Compound & Symmetry & Theory & Highest phonon frequency [THz] & Direction-averaged slow transverse sound speed [km/s] & Direction-averaged fast transverse sound speed [km/s] & Direction-averaged longitudinal sound speed [km/s] \\
\hline
diamond-cubic germanium & - & HSE06 (partly with r2SCAN force constants) & 9.15 & 2.93 & 3.29 & 5.31 \\
bromellite (beryllium oxide) & - & HSE06 (partly with r2SCAN force constants) & 33.0 & 7.13 & 7.52 & 12.3 \\
cubic aluminum antimonide & - & HSE06 (partly with r2SCAN force constants) & 10.4 & 2.64 & 3.01 & 4.93 \\
zincblende boron phosphide & F$\bar{4}$3m & PBEsol (partly with r2SCAN force constants) & 24.4 & 6.92 & 7.60 & 11.4 \\
α-Al2O3 & R-3c & r2SCAN & 27.1 & 6.28 & 6.77 & 11.0 \\